{"formula": "gas-phase ligand-exchange reaction NbBr₅ + Si₂H₆ → NbHBr₄ + SiH₃SiH₂Br", "xc": "ωB97M-V//ωB97X-D3(BJ)", "remark": "not checked against measurements", "H(TS) − H(separated reactants) at 298 K on the singlet (S = 0) surface [kJ mol⁻¹]": 56.9}
{"formula": "gas-phase reaction Zr(NiPr2)(OMe)3 → ZrH(OMe)3 + iPrN=CMe2", "xc": "ωB97M(2)//PBE0-D3(BJ)", "remark": "not checked against measurements; the saddle lies below the separated products", "enthalpy of activation, ΔH‡, at T = 298 K for one step [kJ mol⁻¹]": 153.7}